Computed values

orthorhombic B4N3P (space group Pmm2, No. 25) was studied in GFN1-xTB (tight binding), where its volume equals 10.3 Å^3/atom.